DFT results

Formula  Space group  Functional  Result
MnAgCa2Cl8  P2/m  r2SCAN+U+rVV10  magnetization 0.16 T; Fermi-level spin polarization 100 %
V4BiEu3O16  C222  DFT-r2SCAN  magnetization 0.62 T
MnLiK2Cl6  P-3m1  r2SCAN+U+rVV10  magnetization 0.20 T; Fermi-level spin polarization 100 %
Pt4Ni5Co2  C2/m  DFT-r2SCAN  magnetization 0.79 T; Fermi-level spin polarization -68 %
TiMn3Ag3S8  R-3m  DFT-r2SCAN  magnetization 0.51 T; Fermi-level spin polarization 100 %
V5CuLi4O15Cl  P4  r2SCAN+U  magnetization 0.032 T
FeRu2(CO)6Cl6·2H2O  P2_1/c  r2SCAN+U+rVV10  magnetization 0.10 T
SnAu2Ba2As  P-6m2  DFT-r2SCAN  magnetization 0.017 T; Fermi-level spin polarization -55 %
Cu4BrCl5  Pmmn  DFT-r2SCAN  magnetization 0.11 T
TiBeKS3  Cmcm  DFT-r2SCAN  magnetization 0.096 T; Fermi-level spin polarization 100 %
PuNp3Na4S8  R-3m  DFT-r2SCAN  magnetization 0.52 T
V2Rb3Br9  P6_3/mmc  r2SCAN+U+rVV10  magnetization 0.11 T
NpLiCl5  C2/c  r2SCAN+rVV10  magnetization 0.17 T
CuSeO4  C222_1  DFT-r2SCAN  magnetization 0.14 T
InAgLa2  Fm-3m  DFT-r2SCAN  magnetization 0.032 T; Fermi-level spin polarization 44 %
FeYO4  I4_1/amd  r2SCAN+U  magnetization 0.44 T
Ni7Ge  Fm-3m  DFT-r2SCAN  magnetization 0.51 T; Fermi-level spin polarization -68 %
Co4Rh  I4/m  DFT-r2SCAN  magnetization 1.77 T; Fermi-level spin polarization -67 %
Fe4MnNb  F-43m  DFT-r2SCAN  magnetization 1.76 T; Fermi-level spin polarization -5 %
NbYLa  P4/nmm  DFT-r2SCAN  magnetization 0.053 T; Fermi-level spin polarization 34 %
La3VO8H3  P2_1/m  r2SCAN+U  magnetization 0.062 T
Sn3FeSr  I4mm  DFT-r2SCAN  magnetization 0.17 T; Fermi-level spin polarization -40 %
Cu2PbRb3F9  P-3m1  DFT-r2SCAN  magnetization 0.098 T; Fermi-level spin polarization -100 %
AlPtPdNi  I-4m2  DFT-r2SCAN  magnetization 0.12 T; Fermi-level spin polarization -40 %
Am2PuO6  P-3m1  r2SCAN+U  magnetization 1.39 T; Fermi-level spin polarization 100 %
Rh2Sr3O7  Ccce  DFT-r2SCAN  magnetization 0.15 T; Fermi-level spin polarization -100 %
Pt8Cr  I4/mmm  DFT-r2SCAN  magnetization 0.20 T; Fermi-level spin polarization 37 %
TiPu2Rb3Se6  C2/m  r2SCAN+rVV10  magnetization 0.36 T
GdH3S3O12  P6_3  DFT-r2SCAN  magnetization 0.38 T
CrCuF6  R-3  r2SCAN+U  magnetization 0.13 T
Ti2MnNa2Te6  C2/m  r2SCAN+rVV10  magnetization 0.19 T; Fermi-level spin polarization 88 %
Ca2Sr5  C2/m  DFT-r2SCAN  magnetization 0.036 T; Fermi-level spin polarization -18 %